| Crystal | Space group | Case | Theory | Remark | Result |
|---|---|---|---|---|---|
| tetragonal In8Sn | I4/mmm, tetragonal | (001)-oriented surface, film 10.0 angstroms in thickness | r2SCAN | - | mean distance to the nearest neighbour 3.216 Å; distance between the film's outermost nuclei 7.486 Å; shortest distance between two atoms 3.192 Å |
| hexagonal NaIBr2 | P63/mmc, hexagonal | (11-20)-oriented surface, film 6.9 angstroms in thickness | r2SCAN+D3(BJ) | - | electron affinity 4.3 eV |
| monoclinic RhPt2Ge4 | C2/m, monoclinic | - | vdW-DF2 | doubtful: it includes the strain energy of another functional's geometry | formation energy -0.2 eV/atom |
| orthorhombic HfFe2Ni3 | Imm2, orthorhombic | - | PET-OMat-S (machine-learned potential) | - | formation energy -0.2 eV/atom |
| rhombohedral Ti6Ni7 | R-3m, rhombohedral | - | PET-OMat-S (machine-learned potential) | - | lowest optical phonon at the zone centre (negative if imaginary) 88.85 cm⁻¹ |
| orthorhombic AgAsS | Pnma, orthorhombic | (001)-oriented surface, film 14.8 angstroms in thickness | LDA | - | work function 5.0 eV |
| tetragonal Ta4WCr | P4/mmm, tetragonal | (110)-oriented surface, film 4.5 angstroms in thickness | HSE06 | - | calculated band gap 0.0 eV |
| hexagonal Sc5Ge3 | P63/mcm, hexagonal | Ge-site Na, substituted fraction x = 1/12 | r2SCAN | - | lattice constant a 7.995 Å; lattice constant c 5.900 Å; mean distance from the doped site to its 11 nearest neighbours 3.083 Å; change in volume per atom 1.825 % |